r²SCAN run on Nb2Se [P4/nmm, No. 129], ultrathin sheet, layer number N = 1 finished: density of states N(E) averaged over approximately EF ± 0.2 eV = 0.613 states/eV per atom
GGA-PBEsol run on NiCu4Al5 [P4/mmm, No. 123] finished: density of states N(E) averaged over approximately EF ± 0.2 eV = 0.230 states/eV per atom
r2SCAN+rVV10 run on Zr2N [I41/amd, No. 141] finished: density of states N(E) averaged over approximately EF ± 0.2 eV = 0.402 states/eV per atom
OFR2 run on CaCuPtGe2 [I-4m2], (100) surface, 8.4 Å film finished: density of states N(E) averaged over approximately EF ± 0.2 eV = 0.474 states/eV per atom
r2SCAN+rVV10 run on Rh3NiGa2 [P4/mmm, No. 123] finished: density of states N(E) averaged over approximately EF ± 0.2 eV = 0.457 states/eV per atom, electron spin polarization in an energy window around EF = -59.58 %, largest atomic spin magnetic moment = 1.084 Bohr magnetons
HSE12 run on RhPt2Ga2 [P-3m1, No. 164] finished: density of states N(E) averaged over approximately EF ± 0.2 eV = 0.142 states/eV per atom
BEEF-vdW run on LuSn2 [Cmcm], (001) surface, 4.3 Å film finished: density of states N(E) averaged over approximately EF ± 0.2 eV = 0.240 states/eV per atom
r²SCAN run on Sc3PTe [P21/m, No. 11], (010) facet, 7.8 Å thick layer finished: density of states N(E) averaged over approximately EF ± 0.2 eV = 0.965 states/eV per atom
rVV10 run on LaIrAl3, (100) film, about 9 Å thick, with In for the outermost Al (remark: doubtful) finished: density of states N(E) averaged over approximately EF ± 0.2 eV = 0.725 states/eV per atom
HSE run on Ca6AuSb2 [P-62m, No. 189], (10-10) facet, 14.2 Å thick layer (remark: doubtful: the k-mesh, or the interpolation on it, may be too coarse) finished: density of states N(E) averaged over approximately EF ± 0.2 eV = 0.214 states/eV per atom
r2SCAN+rVV10 run on HfTiMnRh [P4mm] finished: density of states N(E) averaged over approximately EF ± 0.2 eV = 0.222 states/eV per atom, Fermi-surface average of vF = 3.981 10⁵ m/s
r2SCAN+SOC run on Rh3Zn2Sb [P-3m1, No. 164], (11-20) facet, 6.5 Å thick layer finished: density of states N(E) averaged over approximately EF ± 0.2 eV = 0.549 states/eV per atom
DFT-LDA run on TiCo2Al3 [P4/mmm, No. 123], (110) facet, 9.9 Å thick layer finished: density of states N(E) averaged over approximately EF ± 0.2 eV = 0.829 states/eV per atom
r²SCAN run on Fe6PtNi2 [C2/m, No. 12] finished: density of states N(E) averaged over approximately EF ± 0.2 eV = 0.669 states/eV per atom, electron spin polarization in an energy window around EF = -61.08 %, largest atomic spin magnetic moment = 2.889 Bohr magnetons
GGA-PBEsol run on anti-ThCr2Si2-type Gd2BiO2, (100) facet, 5.8 Å thick layer finished: density of states N(E) averaged over approximately EF ± 0.2 eV = 0.240 states/eV per atom, largest atomic spin magnetic moment = 6.829 Bohr magnetons
rev-vdW-DF2 run on ordered Zr0.5Ti0.5Te2 [C2/m, No. 12], ultrathin sheet, 2 layers thick finished: density of states N(E) averaged over approximately EF ± 0.2 eV = 0.362 states/eV per atom
r²SCAN run on Pd2CuSn4 [R-3m, No. 166], (10-11) facet, 11.0 Å thick layer (remark: doubtful) finished: density of states N(E) averaged over approximately EF ± 0.2 eV = 0.320 states/eV per atom
r²SCAN run on NiCuSn6 [R-3, No. 148] (remark: doubtful) finished: density of states N(E) averaged over approximately EF ± 0.2 eV = 0.350 states/eV per atom
GGA-PBEsol run on LaZrAs [P4/nmm, No. 129], (100) facet, 10.4 Å thick layer finished: density of states N(E) averaged over approximately EF ± 0.2 eV = 1.053 states/eV per atom
BLYP run on magnesium silicide [P4/nmm, No. 129], (100) facet, 6.2 Å thick layer (remark: doubtful) finished: density of states N(E) averaged over approximately EF ± 0.2 eV = 0.662 states/eV per atom
HSEsol run on NiAu2In, (100) film, about 8 Å thick ({110} on the underlying tetragonal axes), with Al for the outermost In (remark: doubtful) finished: density of states N(E) averaged over approximately EF ± 0.2 eV = 0.260 states/eV per atom
GGA-PBEsol run on SrMgAuAg [R3m, No. 160], (11-20) facet, 7.0 Å thick layer (remark: doubtful) finished: density of states N(E) averaged over approximately EF ± 0.2 eV = 0.453 states/eV per atom
HSE run on Mg4GaSn5 [P4/mmm, No. 123], (101) facet, 9.9 Å thick layer (remark: doubtful) finished: density of states N(E) averaged over approximately EF ± 0.2 eV = 0.382 states/eV per atom
EV93 run on Ba2Cu2BiS5 [C2/m, No. 12], (010) facet, 6.0 Å thick layer finished: density of states N(E) averaged over approximately EF ± 0.2 eV = 0.536 states/eV per atom